Formula	Symmetry	System	Theory	Remark	Result
Nb2WTa2	Fmm2	-	PBE	-	DOS within ~0.4 eV of EF 1.097 states/eV per atom
TaWN2	Pmm2	F(N) center (next to 4 Ta and 2 W), 12.5% F doping	PBE	-	DOS within ~0.4 eV of EF 0.384 states/eV per atom
W4Ni	Fmmm	-	PBEsol	-	DOS within ~0.4 eV of EF 0.577 states/eV per atom
RhNiAs	P4/nmm	-	r²SCAN	-	DOS within ~0.4 eV of EF 0.228 states/eV per atom
PdPtGe2	Pmn2_1	-	PBEsol	-	DOS within ~0.4 eV of EF 0.275 states/eV per atom; mixing enthalpy with respect to Pnma PtGe and Pnma PdGe -11.11 meV atom⁻¹
PtNiSi2	Pmn2_1	Fe(Ni) center, 25% Fe doping	LDA	-	DOS within ~0.4 eV of EF 0.311 states/eV per atom
BaPbGe2	C2/m	-	PBE	doubtful	DOS within ~0.4 eV of EF 0.462 states/eV per atom
NbMo3S8	Pmm2	-	revTPSS	-	DOS within ~0.4 eV of EF 0.235 states/eV per atom
hexagonal tungsten mononitride	P-6m2	Mo(W) center, 25% Mo doping	PBE	-	DOS within ~0.4 eV of EF 0.520 states/eV per atom
MnGaGe	P4/nmm	Ti(Mn) center, 12.5% Ti doping	vdW-DF-C09	-	DOS within ~0.4 eV of EF 0.499 states/eV per atom; spin polarization near EF 3.55 %; cell spin magnetic moment 15.04 μ_B; largest single-site spin moment (m_max) 2.263 μ_B
Co2NiRuSi8	Pmm2	-	LDA	-	DOS within ~0.4 eV of EF 0.376 states/eV per atom
Ta3GeO8	I-42m	-	PBE	doubtful	DOS within ~0.4 eV of EF 0.331 states/eV per atom
NbPS	Immm	-	PBEsol	-	DOS within ~0.4 eV of EF 0.514 states/eV per atom
YRh5	P6/mmm	-	rSCAN	-	DOS within ~0.4 eV of EF 1.164 states/eV per atom
TaMo3S8	P-6m2	-	PBE	-	DOS within ~0.4 eV of EF 0.173 states/eV per atom
HfNb3N4	Imm2	-	PBE	-	DOS within ~0.4 eV of EF 0.308 states/eV per atom